DFT results

formula	space group	system	functional	remark	most positive stable charge state [e]	lower end of the stable charge-state range [e]
zinc-blende ZnSe	F-43m	point defect Na_i	DD-RSH-CAM	a lower state may be missing; this method missed its lab check	1	0.00